Relaxed structures from a DFT study of the CsCl-type RuAl(110) / 7 atomic planes of N-terminated rock-salt TaN(111) / CsCl-type RuAl(110) junction

They can include metastable forms and reference structures, such as a clean host or a free molecule. Learned potentials proposed many of the starting structures, and made any amorphous part.

The stack (Al80N48Ru80Ta36), relaxed in r2SCAN under constraints:
244
Lattice="6.05 0 0 0 16.6345 0 0 0 41" pbc="T T F"
Al 2.218 0.277 5.315
Al 5.243 0.277 5.315
Ru 0.706 2.357 5.315
Ru 3.731 2.357 5.315
Al 2.218 4.436 5.315
Al 5.243 4.436 5.315
Ru 0.706 6.515 5.315
Ru 3.731 6.515 5.315
Al 2.218 8.594 5.315
Al 5.243 8.594 5.315
Ru 0.706 10.674 5.315
Ru 3.731 10.674 5.315
Al 2.218 12.753 5.315
Al 5.243 12.753 5.315
Ru 0.706 14.832 5.315
Ru 3.731 14.832 5.315
Ru 0.706 0.277 7.422
Ru 3.731 0.277 7.422
Al 2.218 2.357 7.422
Al 5.243 2.357 7.422
Ru 0.706 4.436 7.422
Ru 3.731 4.436 7.422
Al 2.218 6.515 7.422
Al 5.243 6.515 7.422
Ru 0.706 8.594 7.422
Ru 3.731 8.594 7.422
Al 2.218 10.674 7.422
Al 5.243 10.674 7.422
Ru 0.706 12.753 7.422
Ru 3.731 12.753 7.422
Al 2.218 14.832 7.422
Al 5.243 14.832 7.422
Ru 0.722 10.642 9.438
Al 2.227 0.295 9.485
Al 5.241 0.301 9.49
Ru 0.688 2.382 9.544
Ru 3.715 2.379 9.546
Al 5.231 8.563 9.528
Ru 3.737 10.657 9.523
Al 5.278 12.749 9.456
Al 2.226 12.757 9.47
Ru 0.714 14.845 9.49
Ru 3.759 14.837 9.49
Al 2.194 4.44 9.6
Al 5.222 4.439 9.603
Ru 0.682 6.495 9.562
Ru 3.716 6.489 9.554
Al 2.211 8.556 9.557
Al 2.098 10.654 11.479
Al 5.412 10.695 11.462
Ru 3.805 12.801 11.516
Ru 0.715 0.277 11.567
Ru 3.737 0.261 11.581
Ru 0.74 12.782 11.555
Al 2.265 14.838 11.562
Al 5.293 14.845 11.635
Al 2.169 2.375 11.663
Al 5.19 2.374 11.67
Al 2.162 6.503 11.702
Ru 3.739 8.546 11.67
Ru 0.641 8.575 11.698
Ru 0.646 4.434 11.84
Ru 3.672 4.436 11.807
Al 5.212 6.491 11.763
Ru 3.776 10.669 13.284
Al 2.368 12.732 13.432
Al 5.285 0.201 13.548
Al 2.234 0.222 13.564
Al 2.122 8.668 13.644
Al 5.312 12.759 13.603
Ru 0.955 14.75 13.73
Ru 0.566 2.218 13.931
Ru 3.599 2.227 13.902
Al 2.14 4.373 13.857
Al 5.124 4.406 13.877
Ru 3.601 6.637 13.89
Ru 0.799 10.831 13.946
Ru 3.951 14.835 13.95
Ru 0.619 6.647 13.992
Al 5.212 8.699 13.98
Ta 3.473 10.671 15.566
N 3.324 1.057 15.664
N 5.759 11.99 15.725
N 1.6 15.249 15.684
N 0.265 1.07 15.793
N 1.852 4.411 15.783
N 4.909 4.406 15.808
N 1.733 9.684 15.783
N 4.926 9.347 15.949
Ta 1.242 13.255 15.884
N 4.731 14.919 15.851
N 3.457 6.833 15.986
N 0.274 6.854 15.99
N 2.98 12.52 16.103
Ta 1.815 2.348 16.22
Ta 4.853 2.383 16.201
Ta 1.865 7.859 16.561
Ta 3.202 15.975 16.627
Ta 3.363 5.031 16.998
Ta 0.373 5.059 16.977
Ta 0.171 15.932 16.988
Ta 4.58 13.212 17.138
Ta 4.842 7.793 17.216
Ta 0.21 10.447 17.216
N 3.366 2.92 17.746
N 0.336 3.021 17.867
N 0.378 14.003 17.933
N 1.773 0.214 18.114
N 4.695 0.192 18.066
N 0.488 8.506 18.237
N 4.897 5.838 18.327
N 1.85 6.011 18.304
N 3.248 8.648 18.321
N 3.23 14.248 18.257
N 1.699 11.435 18.423
N 4.718 11.417 18.358
Ta 0.165 1.322 19.246
Ta 3.378 1.343 19.244
Ta 4.747 3.844 19.306
Ta 1.967 3.908 19.269
Ta 1.676 14.97 19.383
Ta 4.891 15.027 19.395
Ta 1.783 9.595 19.467
Ta 4.909 9.597 19.471
Ta 3.162 12.375 19.509
Ta 0.221 12.569 19.519
Ta 3.361 6.819 19.635
Ta 0.294 6.86 19.662
N 1.816 2.162 20.463
N 0.358 4.803 20.495
N 3.265 16.074 20.504
N 3.383 4.804 20.609
N 0.253 16.051 20.563
N 4.706 2.298 20.676
N 0.259 10.643 20.777
N 3.28 10.559 20.759
N 1.836 7.9 20.908
N 4.819 7.967 20.917
N 1.706 13.324 20.999
N 4.723 13.312 20.963
Ta 1.718 0.426 21.671
Ta 4.804 0.447 21.662
Ta 0.335 3.026 21.825
Ta 1.912 5.731 21.832
Ta 4.904 5.774 21.799
Ta 4.74 11.295 22.12
Ta 1.724 11.291 22.156
Ta 0.313 8.268 22.397
Ta 3.354 8.27 22.412
Ta 0.183 14.097 22.497
Ta 3.208 14.149 22.494
N 1.665 15.382 22.847
N 4.736 15.374 22.828
N 3.238 0.97 22.91
N 0.247 1.283 22.997
N 1.814 3.935 23.027
N 5.09 4.076 22.967
N 0.375 6.405 23.045
N 3.381 6.383 23.067
Ta 3.483 2.91 23.154
N 1.813 9.537 23.181
N 4.847 9.557 23.185
N 3.29 12.204 23.238
N 0.242 12.174 23.273
Al 2.778 0.508 24.832
Al 5.523 4.665 24.831
Ru 1.352 15.026 24.824
Ru 4.39 15.032 24.814
Al 5.79 0.539 24.89
Ru 1.098 2.644 24.897
Ru 1.124 10.923 24.865
Ru 4.146 10.926 24.854
Ru 0.826 6.81 24.96
Ru 3.88 6.825 24.955
Al 2.439 4.779 25.098
Al 2.496 8.856 25.126
Al 5.519 8.868 25.117
Al 2.732 13.003 25.09
Al 5.752 12.998 25.098
Ru 4.062 2.673 25.429
Ru 1.181 0.482 26.979
Ru 4.186 0.504 26.98
Ru 1.015 4.734 27.085
Ru 4.113 4.722 27.058
Al 2.544 6.801 27.111
Al 5.563 6.818 27.113
Ru 1.065 8.895 27.112
Ru 4.088 8.896 27.117
Al 2.614 10.949 27.062
Al 5.636 10.946 27.063
Ru 1.153 12.998 27.081
Ru 4.179 12.999 27.083
Al 2.709 15.065 27.069
Al 5.724 15.074 27.074
Al 2.456 2.627 27.236
Al 5.799 2.569 27.217
Al 2.646 0.522 29.16
Al 5.663 0.518 29.155
Ru 4.132 2.608 29.189
Al 2.605 4.704 29.183
Al 5.613 4.705 29.213
Ru 1.077 6.776 29.208
Ru 4.094 6.783 29.206
Al 2.595 8.863 29.22
Al 5.625 8.86 29.22
Ru 1.104 10.943 29.206
Ru 4.13 10.942 29.206
Al 2.637 13.021 29.204
Al 5.665 13.021 29.204
Ru 1.137 15.097 29.191
Ru 4.163 15.093 29.192
Ru 1.104 2.609 29.278
Ru 1.105 0.541 31.299
Ru 4.13 0.541 31.299
Al 2.617 2.62 31.299
Al 5.642 2.62 31.299
Ru 1.105 4.699 31.299
Ru 4.13 4.699 31.299
Al 2.617 6.779 31.299
Al 5.642 6.779 31.299
Ru 1.105 8.858 31.299
Ru 4.13 8.858 31.299
Al 2.617 10.937 31.299
Al 5.642 10.937 31.299
Ru 1.105 13.017 31.299
Ru 4.13 13.017 31.299
Al 2.617 15.096 31.299
Al 5.642 15.096 31.299
Al 2.617 0.541 33.406
Al 5.642 0.541 33.406
Ru 1.105 2.62 33.406
Ru 4.13 2.62 33.406
Al 2.617 4.699 33.406
Al 5.642 4.699 33.406
Ru 1.105 6.779 33.406
Ru 4.13 6.779 33.406
Al 2.617 8.858 33.406
Al 5.642 8.858 33.406
Ru 1.105 10.937 33.406
Ru 4.13 10.937 33.406
Al 2.617 13.017 33.406
Al 5.642 13.017 33.406
Ru 1.105 15.096 33.406
Ru 4.13 15.096 33.406

The stack (Al80N48Ru80Ta36), relaxed in r2SCAN under constraints:
244
Lattice="6.05 0 0 0 16.6345 0 0 0 41" pbc="T T F"
Ru 1.512 1.248 5.001
Ru 4.537 1.248 5.001
Al 0 3.327 5.001
Al 3.025 3.327 5.001
Ru 1.512 5.406 5.001
Ru 4.537 5.406 5.001
Al 0 7.486 5.001
Al 3.025 7.486 5.001
Ru 1.512 9.565 5.001
Ru 4.537 9.565 5.001
Al 0 11.644 5.001
Al 3.025 11.644 5.001
Ru 1.512 13.723 5.001
Ru 4.537 13.723 5.001
Al 0 15.803 5.001
Al 3.025 15.803 5.001
Al 0 1.248 7.107
Al 3.025 1.248 7.107
Ru 1.512 3.327 7.107
Ru 4.537 3.327 7.107
Al 0 5.406 7.107
Al 3.025 5.406 7.107
Ru 1.512 7.486 7.107
Ru 4.537 7.486 7.107
Al 0 9.565 7.107
Al 3.025 9.565 7.107
Ru 1.512 11.644 7.107
Ru 4.537 11.644 7.107
Al 0 13.723 7.107
Al 3.025 13.723 7.107
Ru 1.512 15.803 7.107
Ru 4.537 15.803 7.107
Ru 1.511 1.232 9.248
Ru 4.525 1.243 9.239
Al 0.004 3.312 9.185
Al 3.016 3.314 9.206
Ru 1.516 5.391 9.173
Ru 4.54 5.398 9.221
Al 0.017 7.481 9.183
Al 3.014 7.48 9.182
Ru 1.517 9.572 9.18
Ru 4.54 9.558 9.214
Al 3.034 11.656 9.174
Al 6.042 11.657 9.165
Ru 1.515 13.742 9.224
Ru 4.527 13.74 9.195
Al 3.026 15.811 9.23
Al 6.039 15.813 9.232
Ru 1.508 11.664 11.229
Ru 1.486 3.279 11.31
Ru 4.554 3.307 11.291
Al 0.095 5.397 11.262
Al 2.95 5.39 11.266
Ru 1.523 7.486 11.275
Ru 4.546 7.486 11.267
Al 0.06 9.561 11.287
Al 2.981 9.563 11.294
Ru 4.547 11.64 11.257
Al 3.075 13.736 11.336
Al 5.987 13.747 11.272
Al 6.008 1.23 11.401
Ru 1.51 15.814 11.38
Ru 4.513 15.818 11.38
Al 3.025 1.243 11.454
Al 3.041 3.372 13.236
Al 2.99 11.631 13.209
Ru 4.563 5.433 13.284
Al 0.022 7.507 13.338
Al 3.044 7.512 13.333
Al 0.047 11.621 13.287
Al 6.034 3.377 13.417
Ru 1.53 9.553 13.437
Ru 4.547 9.637 13.396
Ru 1.51 13.714 13.38
Ru 1.542 5.452 13.464
Ru 4.575 13.659 13.54
Al 3.03 15.828 13.462
Al 5.998 15.796 13.45
Ru 1.44 1.343 13.628
Ru 4.499 1.302 13.737
Ta 2.652 13.529 15.575
Ta 2.594 2.227 15.748
Ta 4.283 5.147 15.658
Ta 4.346 10.492 15.693
N 4.331 12.493 15.954
N 4.293 1.318 16.237
N 2.652 4.173 16.158
N 5.737 4.099 16.43
N 1.237 12.445 16.42
N 2.675 15.323 16.365
N 1.111 1.193 16.454
N 4.294 6.954 16.456
N 2.749 9.609 16.476
N 5.891 9.563 16.491
N 5.674 15.194 16.542
N 1.278 6.857 16.583
Ta 4.183 16.251 17.232
Ta 2.789 7.836 17.398
Ta 5.82 7.842 17.4
Ta 1.295 10.802 17.39
Ta 5.752 2.444 17.497
Ta 1.133 16.063 17.465
Ta 1.236 4.941 17.6
Ta 5.678 13.285 17.583
N 1.382 3.044 18.589
N 5.736 11.336 18.621
N 2.761 0.23 18.81
N 5.692 0.343 18.751
N 4.287 8.53 18.839
N 1.252 8.594 18.835
N 1.175 14.322 18.795
N 4.189 14.282 18.767
N 4.321 2.956 18.937
N 2.75 5.967 18.859
N 5.887 5.958 18.859
N 2.633 11.347 18.861
Ta 4.215 12.34 19.749
Ta 1.278 1.412 19.935
Ta 5.882 4.03 19.909
Ta 2.715 4.063 19.882
Ta 5.762 9.707 19.943
Ta 1.117 12.525 19.901
Ta 2.776 9.57 19.971
Ta 4.216 1.116 20.08
Ta 4.373 6.609 20.107
Ta 2.793 15.113 20.139
Ta 5.666 15.145 20.116
Ta 1.274 6.81 20.296
N 2.87 7.82 21.135
N 1.206 10.653 21.146
N 2.738 13.221 21.147
N 1.18 16.21 21.082
N 2.745 2.295 21.201
N 4.319 4.845 21.231
N 4.246 10.582 21.183
N 5.668 13.219 21.161
N 5.857 2.194 21.262
N 1.325 4.857 21.261
N 5.757 7.885 21.257
N 4.116 16.14 21.442
Ta 5.882 5.873 22.426
Ta 4.267 14.236 22.41
Ta 5.8 0.102 22.527
Ta 4.386 3.119 22.547
Ta 4.235 8.373 22.591
Ta 2.709 11.335 22.57
Ta 5.727 11.344 22.626
Ta 1.334 2.957 22.77
N 4.216 12.313 23.426
N 5.883 3.974 23.495
N 2.757 9.566 23.489
N 5.672 9.6 23.5
N 1.212 12.209 23.547
N 4.409 1.357 23.605
N 4.287 6.75 23.58
N 5.81 15.082 23.593
N 2.841 3.854 23.657
N 1.213 1.234 23.75
N 2.842 14.992 23.833
N 1.185 6.68 24.044
Ta 2.898 0.308 24.22
Ta 1.176 8.682 24.289
Ta 1.22 14.022 24.34
Ta 2.873 5.66 24.42
Ru 1.076 1.246 26.226
Ru 4.14 1.219 26.298
Ru 0.988 5.544 26.443
Al 2.542 3.36 26.5
Al 5.624 3.398 26.508
Ru 4.029 13.734 26.524
Ru 4.06 5.482 26.597
Ru 1.029 9.553 26.59
Ru 4.046 9.643 26.551
Al 5.582 15.815 26.567
Al 5.524 7.577 26.708
Al 2.529 11.678 26.652
Al 5.556 11.683 26.65
Ru 1.01 13.758 26.716
Al 2.54 15.819 26.74
Al 2.583 7.566 26.772
Al 2.553 1.318 28.511
Al 5.607 1.33 28.557
Ru 1.058 3.373 28.588
Ru 4.062 3.377 28.585
Al 2.5 5.453 28.642
Al 5.631 5.444 28.71
Ru 1.028 7.551 28.729
Al 2.592 9.63 28.691
Al 5.515 9.631 28.696
Ru 1.028 11.707 28.717
Ru 4.052 11.707 28.71
Al 2.627 13.806 28.722
Al 5.475 13.799 28.725
Ru 1.02 15.892 28.684
Ru 4.088 15.919 28.668
Ru 4.064 7.528 28.755
Ru 1.047 1.319 30.733
Ru 4.063 1.328 30.729
Al 2.549 3.381 30.742
Al 5.582 3.38 30.742
Ru 4.057 5.45 30.755
Ru 1.046 5.451 30.783
Al 2.539 7.536 30.809
Al 5.581 7.535 30.817
Ru 1.034 9.635 30.767
Ru 4.057 9.621 30.801
Al 2.56 11.714 30.799
Al 5.556 11.714 30.799
Ru 1.034 13.798 30.76
Ru 4.057 13.805 30.81
Al 2.555 15.883 30.773
Al 5.571 15.884 30.794
Al 2.548 1.312 32.872
Al 5.573 1.312 32.872
Ru 1.036 3.391 32.872
Ru 4.06 3.391 32.872
Al 2.548 5.47 32.872
Al 5.573 5.47 32.872
Ru 1.036 7.55 32.872
Ru 4.06 7.55 32.872
Al 2.548 9.629 32.872
Al 5.573 9.629 32.872
Ru 1.036 11.708 32.872
Ru 4.06 11.708 32.872
Al 2.548 13.788 32.872
Al 5.573 13.788 32.872
Ru 1.036 15.867 32.872
Ru 4.06 15.867 32.872
Ru 1.036 1.312 34.978
Ru 4.06 1.312 34.978
Al 2.548 3.391 34.978
Al 5.573 3.391 34.978
Ru 1.036 5.47 34.978
Ru 4.06 5.47 34.978
Al 2.548 7.55 34.978
Al 5.573 7.55 34.978
Ru 1.036 9.629 34.978
Ru 4.06 9.629 34.978
Al 2.548 11.708 34.978
Al 5.573 11.708 34.978
Ru 1.036 13.788 34.978
Ru 4.06 13.788 34.978
Al 2.548 15.867 34.978
Al 5.573 15.867 34.978

The stack (Al80N48Ru80Ta36), relaxed in r2SCAN under constraints:
244
Lattice="6.05 0 0 0 16.6345 0 0 0 41" pbc="T T F"
Ru 1.512 1.248 5.001
Ru 4.537 1.248 5.001
Al 0 3.327 5.001
Al 3.025 3.327 5.001
Ru 1.512 5.406 5.001
Ru 4.537 5.406 5.001
Al 0 7.486 5.001
Al 3.025 7.486 5.001
Ru 1.512 9.565 5.001
Ru 4.537 9.565 5.001
Al 0 11.644 5.001
Al 3.025 11.644 5.001
Ru 1.512 13.723 5.001
Ru 4.537 13.723 5.001
Al 0 15.803 5.001
Al 3.025 15.803 5.001
Al 0 1.248 7.107
Al 3.025 1.248 7.107
Ru 1.512 3.327 7.107
Ru 4.537 3.327 7.107
Al 0 5.406 7.107
Al 3.025 5.406 7.107
Ru 1.512 7.486 7.107
Ru 4.537 7.486 7.107
Al 0 9.565 7.107
Al 3.025 9.565 7.107
Ru 1.512 11.644 7.107
Ru 4.537 11.644 7.107
Al 0 13.723 7.107
Al 3.025 13.723 7.107
Ru 1.512 15.803 7.107
Ru 4.537 15.803 7.107
Ru 1.492 1.244 9.208
Ru 4.518 1.245 9.209
Al 3.018 3.326 9.19
Al 6.044 3.326 9.19
Ru 1.524 5.41 9.2
Ru 4.549 5.41 9.2
Al 0.018 7.487 9.211
Al 3.042 7.488 9.211
Ru 1.532 9.565 9.203
Ru 4.557 9.565 9.203
Al 0.005 11.647 9.19
Al 3.03 11.647 9.19
Ru 1.501 13.729 9.203
Ru 4.525 13.729 9.202
Al 3.007 15.804 9.217
Al 6.031 15.804 9.217
Al 2.97 1.231 11.322
Al 5.997 1.23 11.324
Ru 1.496 3.318 11.284
Ru 4.522 3.318 11.283
Al 0.033 5.411 11.294
Al 3.057 5.411 11.295
Ru 1.554 7.49 11.332
Ru 4.579 7.49 11.331
Al 0.053 9.554 11.311
Al 3.079 9.554 11.31
Ru 1.526 11.642 11.284
Ru 4.551 11.642 11.283
Al 2.994 13.731 11.307
Al 6.015 13.732 11.304
Ru 1.471 15.804 11.344
Ru 4.495 15.804 11.344
Al 2.983 3.296 13.293
Al 6.006 3.298 13.296
Al 0.032 11.621 13.294
Al 3.06 11.621 13.294
Al 0.096 7.466 13.448
Al 3.121 7.465 13.448
Ru 1.6 5.383 13.504
Ru 4.625 5.386 13.499
Ru 1.654 9.568 13.539
Ru 4.677 9.567 13.543
Ru 1.422 13.704 13.521
Ru 4.45 13.703 13.53
Al 2.928 15.781 13.473
Al 5.953 15.782 13.47
Ru 1.365 1.246 13.569
Ru 4.391 1.245 13.563
Ta 3.817 4.692 15.745
Ta 2.41 1.563 15.845
Ta 5.44 1.558 15.841
Ta 0.794 4.697 15.751
Ta 0.681 9.906 15.826
Ta 3.7 9.906 15.835
Ta 5.339 13.049 15.779
Ta 2.319 13.076 15.765
N 2.301 3.459 16.321
N 5.326 3.455 16.3
N 0.812 11.803 16.318
N 3.827 11.804 16.328
N 2.181 8.955 16.744
N 5.21 8.96 16.743
N 0.912 0.655 16.828
N 3.929 0.66 16.813
N 0.743 6.302 16.842
N 3.777 6.286 16.856
N 2.356 14.646 16.901
N 5.354 14.625 16.921
Ta 2.247 7.251 17.801
Ta 5.272 7.281 17.802
Ta 0.838 15.582 17.852
Ta 3.879 15.649 17.903
N 3.783 8.097 19.121
N 2.289 10.956 19.126
N 5.308 10.961 19.14
N 0.778 2.705 19.202
N 0.764 8.079 19.153
N 5.347 16.422 19.227
N 3.859 2.657 19.282
N 5.339 5.641 19.335
N 2.265 5.655 19.333
N 2.335 16.369 19.31
N 0.814 13.972 19.378
N 3.805 13.967 19.374
Ta 0.789 12 19.885
Ta 3.788 12.028 19.892
Ta 2.35 3.749 20.015
Ta 0.784 0.988 20.083
Ta 5.319 3.83 20.095
Ta 2.306 9.187 20.227
Ta 5.305 9.19 20.22
Ta 3.839 0.973 20.378
Ta 0.796 6.402 20.739
Ta 3.804 6.399 20.681
Ta 5.334 14.551 20.679
Ta 2.289 14.694 20.788
N 3.816 4.543 21.275
N 0.763 10.267 21.349
N 2.286 12.719 21.301
N 5.307 12.688 21.287
N 2.284 1.889 21.366
N 0.81 4.441 21.378
N 2.292 7.505 21.408
N 5.321 7.495 21.396
N 3.78 10.254 21.367
N 5.44 1.696 21.527
N 3.89 15.792 21.64
N 0.748 15.68 21.652
Ta 2.242 11.024 22.727
Ta 5.265 10.978 22.722
Ta 0.984 2.596 22.779
Ta 5.37 16.318 23.054
N 3.766 11.921 23.715
N 0.868 0.926 23.777
N 2.213 9.332 23.77
N 5.234 9.325 23.784
N 0.738 11.893 23.753
N 2.461 3.482 23.942
N 5.56 3.685 23.872
N 5.28 14.65 24.015
N 0.898 6.558 24.148
N 3.836 6.542 24.2
N 2.208 14.735 24.319
N 4.106 0.734 24.503
Ta 4.121 2.722 24.728
Ta 0.718 8.434 24.722
Ta 3.724 8.429 24.728
Ta 2.345 5.278 24.806
Ta 5.4 5.431 24.792
Ta 3.768 13.524 24.764
Ta 2.262 16.618 24.81
Ta 0.707 13.447 24.883
Ru 4.52 0.541 26.803
Ru 4.482 4.498 26.917
Ru 1.497 4.642 27.045
Ru 4.801 8.742 26.994
Ru 1.778 8.757 27.001
Ru 4.754 12.997 27
Ru 1.518 0.444 27.109
Al 0.197 10.865 27.087
Al 3.248 10.868 27.08
Ru 1.722 12.941 27.09
Al 0.041 2.523 27.181
Al 3.185 6.686 27.25
Al 0.065 15.086 27.249
Al 2.99 2.499 27.325
Al 0.132 6.698 27.272
Al 3.141 15.052 27.284
Al 3.132 0.462 29.202
Al 0.161 8.779 29.237
Al 3.192 8.784 29.235
Ru 1.663 10.846 29.21
Ru 4.693 10.851 29.197
Al 0.028 0.461 29.257
Ru 1.554 2.535 29.304
Ru 4.614 2.53 29.253
Al 0.054 4.611 29.255
Al 3.106 4.604 29.251
Ru 1.637 6.689 29.263
Ru 4.65 6.676 29.262
Al 0.13 12.927 29.259
Al 3.189 12.921 29.278
Ru 1.614 15.01 29.267
Ru 4.644 15.028 29.272
Ru 1.612 0.451 31.341
Ru 4.667 8.77 31.348
Al 0.126 10.845 31.338
Al 3.156 10.847 31.337
Ru 4.623 0.445 31.366
Al 0.076 2.527 31.392
Al 3.13 2.529 31.372
Ru 1.609 4.608 31.357
Ru 4.633 4.609 31.361
Al 0.116 6.692 31.366
Al 3.135 6.692 31.37
Ru 1.642 8.773 31.35
Ru 1.632 12.92 31.357
Ru 4.664 12.926 31.363
Al 0.111 15.007 31.373
Al 3.129 15.002 31.368
Al 0.11 0.45 33.455
Al 3.135 0.45 33.455
Ru 1.623 2.53 33.455
Ru 4.647 2.53 33.455
Al 0.11 4.609 33.455
Al 3.135 4.609 33.455
Ru 1.623 6.689 33.455
Ru 4.647 6.689 33.455
Al 0.11 8.768 33.455
Al 3.135 8.768 33.455
Ru 1.623 10.847 33.455
Ru 4.647 10.847 33.455
Al 0.11 12.927 33.455
Al 3.135 12.927 33.455
Ru 1.623 15.006 33.455
Ru 4.647 15.006 33.455
Ru 1.623 0.45 35.561
Ru 4.647 0.45 35.561
Al 0.11 2.53 35.561
Al 3.135 2.53 35.561
Ru 1.623 4.609 35.561
Ru 4.647 4.609 35.561
Al 0.11 6.689 35.561
Al 3.135 6.689 35.561
Ru 1.623 8.768 35.561
Ru 4.647 8.768 35.561
Al 0.11 10.847 35.561
Al 3.135 10.847 35.561
Ru 1.623 12.927 35.561
Ru 4.647 12.927 35.561
Al 0.11 15.006 35.561
Al 3.135 15.006 35.561
